NaAgZr2F11 [C2/m] by r2SCAN → maximum atomic magnetic moment μ_max 0.62 μ_B, Js 0.00 T, E(lowest non-FM order) − E(FM) -8 meV per magnetic atom
Zr2FeNiSb2 [I-42d] by HSE06 → theoretical Eg 0.95 eV
TlCuMnS2 [P4/nmm] by r2SCAN → maximum atomic magnetic moment μ_max 3.81 μ_B, Js 0.00 T, absolute DOS spin polarization at EF 0.0 %, E(lowest non-FM order) − E(FM) -476 meV per magnetic atom
Li6GeS [I4_1/amd] by r2SCAN → mass density 2.15 g/cm3, ΔE vs. competing phases 80 meV per atom, cohesive energy of the solid 2.74 eV atom⁻¹